DFT results

AgGaSe<sub>2</sub> [R-3m, no. 166] / DFT (r2SCAN) / volumetric mass density 6.856 g/cm³ / mean NN distance 2.680 angstrom / cell length a 3.774 angstrom / c lattice constant 19.77 angstrom / mean bond length between the Ga site and its 6 nearest neighbours 2.624 angstrom [measured: AgGaSe2 (chalcopyrite, I-42d): density = 5.84 g/cm³ (X-ray)]
LiNbO3-type ZnGeO3 [R3c] / DFT (r2SCAN) / volumetric mass density 6.482 g/cm³ / mean NN distance 1.897 angstrom / cell length a 5.026 angstrom / c lattice constant 13.07 angstrom / minimum distance from Zn to any other atom 1.978 angstrom
Na<sub>2</sub>PtP<sub>2</sub> [Cmcm, no. 63] / DFT (r2SCAN) / volumetric mass density 4.746 g/cm³ / mean NN distance 2.538 angstrom / cell length a 5.776 angstrom / lattice parameter b 12.89 angstrom / c lattice constant 5.695 angstrom / average first-shell bond length around the Na site 3.253 angstrom
Fe<sub>2</sub>Mn<sub>2</sub>Al [R-3m, no. 166] / DFT (r2SCAN) / volumetric mass density 6.301 g/cm³ / mean NN distance 2.540 angstrom / cell length a 4.162 angstrom / c lattice constant 13.10 angstrom / mean bond length between the Mn site and its 8 nearest neighbours 2.589 angstrom
MgCdS<sub>2</sub> [I-42d, no. 122] / DFT (r2SCAN) / volumetric mass density 3.479 g/cm³ / mean NN distance 2.471 angstrom / cell length a 5.764 angstrom / c lattice constant 11.54 angstrom / mean bond length between the S site and its 4 nearest neighbours 2.498 angstrom
AgInSiS<sub>4</sub> [I-4, no. 82] / DFT (r2SCAN) / volumetric mass density 3.947 g/cm³ / mean NN distance 2.249 angstrom / cell length a 5.574 angstrom / c lattice constant 10.26 angstrom / average first-shell bond length around the S site 2.137 angstrom
Zr<sub>3</sub>Ru<sub>3</sub>Ir<sub>3</sub>AlIn<sub>2</sub> [Imm2, no. 44] / DFT (r2SCAN) / volumetric mass density 11.88 g/cm³ / mean NN distance 2.729 angstrom / cell length a 4.526 angstrom / lattice parameter b 13.58 angstrom / c lattice constant 6.414 angstrom / mean bond length at the Al site for 8-fold coordination 2.712 angstrom
Sr<sub>2</sub>AuP [Fm-3m, no. 225] / DFT (r2SCAN) / volumetric mass density 6.304 g/cm³ / mean NN distance 3.255 angstrom / cell length a 7.517 angstrom / mean bond length between the P site and its 8 nearest neighbours 3.255 angstrom
SrB<sub>2</sub>C<sub>2</sub> [I4/mcm, no. 140] / DFT (r2SCAN) / volumetric mass density 3.722 g/cm³ / mean NN distance 1.810 angstrom / cell length a 5.399 angstrom / c lattice constant 8.158 angstrom / mean bond length between the Sr site and its 16 nearest neighbours 2.899 angstrom
YAg<sub>2</sub>Si<sub>2</sub> [I4/mmm, no. 139] / DFT (r2SCAN) / volumetric mass density 6.519 g/cm³ / mean NN distance 2.574 angstrom / cell length a 4.138 angstrom / c lattice constant 10.73 angstrom / mean bond length between the Ag site and its 4 nearest neighbours 2.580 angstrom
ScGa3InN5 [Imm2] / hybrid DFT (HSE06) / volumetric mass density 6.982 g/cm³ / mean NN distance 2.125 angstrom / cell length a 3.079 angstrom / lattice parameter b 4.415 angstrom / c lattice constant 15.36 angstrom / mean bond length at the Sc site for 6-fold coordination 2.195 angstrom
ZnH<sub>4</sub>O<sub>2</sub>BrCl [Cm, no. 8] / DFT (PBEsol) / volumetric mass density 3.076 g/cm³ / mean NN distance 1.384 angstrom / cell length a 7.590 angstrom / lattice parameter b 8.571 angstrom / c lattice constant 3.667 angstrom / interaxial angle β in the conventional cell 101.2 deg